First-principles data

compound, system, functional, remark, "H trapping energy relative to the H interstitial 4.9 Å into 4H-SiC (positive = bound), EF = EV of 4H-SiC [eV]", "energy to release H into an interstitial site 4.9 Å into 4H-SiC, Fermi level mid-gap in 4H-SiC [eV]"
C vacancy with added H near the interface of nitrided SiO2 on the polar faces of 4H-SiC, "3.8 Å into the 4H-SiC from interface 1, the Si face, (0001), of 4H-SiC against nitrided SiO2", r2SCAN, one site in one model; not checked against measurements, 0.87, 2.59